PBEsol run on CsK2Tl2H5 (space group No. 12) finished: volume = 21.4 Å³ per atom
AK13 run on Li8SF6 (space group No. 148) finished: orientationally averaged electronic relative permittivity εr,∞ = 2.071, zero-frequency electronic refractive index (directional average) = 1.439, optical anisotropy Δn (ne − no) = 0.001
PET-OMat-S (machine-learned potential) run on BaIr2Cd (space group R-3m) finished: lowest optical phonon frequency at Γ (imaginary shown as negative) = 29.18 cm-1
vdW-DF-cx run on V2In (space group No. 139), +3% [001] uniaxial strain finished: near-Fermi-level density of states (DOS, window half-width ≈ 0.2 eV) = 0.707 states/eV per atom, mean carrier speed at the Fermi energy = 3.535 10⁵ m/s, ΔE vs. the undeformed cell = 7.043 meV atom⁻¹, tension-positive uniaxial stress = 4.699 GPa
r²SCAN run on Sr2AgCuAs2 (space group No. 187) (remark: doubtful: the gap is so narrow that the bands may be inverted) finished: direction-averaged hole mass mh (harmonic mean) = 0.060 m_e
r2SCAN+SOC run on TaAu2 (space group P63/mmc) finished: formation energy from the elements = 0.09 eV/atom
MACE-MPA-0 (machine-learned potential) run on MoCu2Ni (space group P4/mmm), on the lattice of MoRu2Ni (remark: without LO-TO splitting) finished: top zone-centre optical mode = 215 cm-1
PBEsol run on Cs2TiBr4Cl2 (space group I4/mmm) (remark: without LO-TO splitting) finished: top zone-centre optical mode = 333 cm-1
HSE12s run on AlB2-type BaGa2 finished: volume = 29.4 Å³ per atom
PBEsol run on MnP-type nickel germanide, under uniaxial strain of +2% in the [001] direction, other dimensions fixed finished: near-Fermi-level density of states (DOS, window half-width ≈ 0.2 eV) = 0.327 states/eV per atom, ΔE vs. the undeformed cell = 3.081 meV atom⁻¹, tension-positive uniaxial stress = 3.594 GPa
LDA+U run on Sc2CuAgSn2S6 (space group No. 8), -1% [100] uniaxial strain finished: calculated minimum direct band gap = 1.114 eV
PET-OMAD-S+D3(BJ) (machine-learned potential) run on W3MoSO7 (space group No. 6) finished: bulk elastic modulus = 103 GPa